Formula & Case & Theory & Remark & Result \\
\hline
F on N's site with added H near the interface of Al2O3 on GaN(0001) & 0.4 Å deep in GaN, interface 1, Ga-face (0001) GaN/Al$_{2}$O$_{3}$ & HISS & one site in one model; a metastable level in HSE06; the same calculation in HSE06 missed its lab check & trap energy E$_{T}$ − E$_{V}$ for the +3/+2 transition, with respect to the GaN valence band 2.78 eV; trap energy E$_{T}$ − E$_{V}$ for the +2/+1 transition, with respect to the GaN valence band 1.16 eV \\
near-interfacial oxygen vacancy in the Al$_{2}$SiO$_{5}$/GaN(0001) system & GaN(0001)/a-Al$_{2}$SiO$_{5}$, Ga face, interface 1, 2.6 Å into a-Al$_{2}$SiO$_{5}$, site coordinated by 2 Si & r2SCAN & one site in one model; a metastable level in HSE06; includes a wider rearrangement of the stack; not converged with the cell's size; a lower structure may be missing; the same calculation in HSE06 missed its lab check & trap energy E$_{T}$ − E$_{V}$ for the +2/+1 transition, with respect to the GaN valence band 1.96 eV \\
Si dangling bond with three N back-bonds plus an added O atom near the interface between Si$_{3}$N$_{4}$ and the polar faces of GaN & interface 2 between GaN (N face, (000$\bar{1}$)) and amorphous Si$_{3}$N$_{4}$, 1.0 Å into the Si$_{3}$N$_{4}$ & r2SCAN & one site in one model; a lower structure may be missing; the passivant also bonds to other atoms; its rebonding leaves an atom further out short of a bond; the same calculation in HSE06 missed its lab check & trap energy E$_{T}$ − E$_{V}$ for the +1/-1 transition, with respect to the GaN valence band 1.16 eV \\
interstitial O near SiO$_{2}$ on polar GaN faces & 0.2 Å into the GaN from interface 1, the Ga face, (0001), of GaN against SiO2, bonded to 4 Ga at charge +2, bonded to 3 Ga at charge -2 & HSE06 & one site in one model; includes a wider rearrangement of the stack; the defect moves or rebonds away from this site; its depth differs with its charge; this method missed its lab check & trap energy E$_{T}$ − E$_{V}$ for the +2/+1 transition, with respect to the GaN valence band 0.98 eV; thermodynamic transition level (+2/+1), energy below the conduction band edge of GaN 2.23 eV; +2/+1 trap level above the valence band edge of amorphous SiO$_{2}$ 2.02 eV; E$_{CBM}$(a-SiO$_{2}$) − ε(+2/+1) 5.45 eV; trap energy E$_{T}$ − E$_{V}$ for the +1/0 transition, with respect to the GaN valence band 1.35 eV; thermodynamic transition level (+1/0), energy below the conduction band edge of GaN 1.86 eV \\
Ga vacancy (V_Ga) near the heterojunction of pseudomorphic Al$_{0.5}$Ga$_{0.5}$N with GaN(0001) & d = 4.2 Å from interface 2 into GaN, (000$\bar{1}$) N-face of GaN abutting Al$_{0.5}$Ga$_{0.5}$N, NN: 4 N & r2SCAN & one site in one model; a metastable level in HSE06; the defect moves or rebonds away from this site; the same calculation in HSE06 missed its lab check & trap energy E$_{T}$ − E$_{V}$ for the +3/+2 transition, with respect to the GaN valence band 0.33 eV \\
Ga vacancy (V_Ga) near the heterojunction of pseudomorphic Al$_{0.25}$Ga$_{0.75}$N with GaN(0001) & depth 1.0 Å in GaN, interface 1 = Ga-polar (0001) GaN meeting Al$_{0.25}$Ga$_{0.75}$N, 4 N nearest neighbours & HSE06 & one site in one model; a metastable level; a broken-symmetry spin state; this method missed its lab check & trap energy E$_{T}$ − E$_{V}$ for the +1/0 transition, with respect to the GaN valence band 0.70 eV; thermodynamic transition level (+1/0), energy below the conduction band edge of GaN 2.51 eV; trap energy E$_{T}$ − E$_{V}$ for the +1/0 transition, with respect to the Al$_{0.25}$Ga$_{0.75}$N valence band 0.92 eV; thermodynamic transition level (+1/0), energy below the conduction band edge of Al$_{0.25}$Ga$_{0.75}$N 2.79 eV \\
interstitial H near the interface of HfO2 on GaN(0001) & 1.3 Å into the amorphous HfO2 from interface 1, the Ga face, (0001), of GaN against HfO2, bonded to 1 O at charge +1, bonded to 2 Hf at charge -1 & HSE06 & one site in one model; one charge is only metastable; the H stays a proton, with its electrons on the stack's own atoms; this method missed its lab check & trap energy E$_{T}$ − E$_{V}$ for the +1/0 transition, with respect to the GaN valence band 4.17 eV; thermodynamic transition level (+1/0), energy below the conduction band edge of GaN -0.96 eV; +1/0 trap level above the valence band edge of amorphous HfO$_{2}$ 5.16 eV; E$_{CBM}$(a-HfO$_{2}$) − ε(+1/0) 0.40 eV \\